Computed values

With DFT (r2SCAN), we obtain for K4PbPu3O12 (Im-3m) a Pu magnetic moment of 1.94 μ_B.

Calculations on BaCu4Zn9 (I4/mcm) with DFT (r2SCAN) yield an Im ε_inter at ħω = 3 eV of 13 and an Im ε_inter at ħω = 5 eV of 4.6.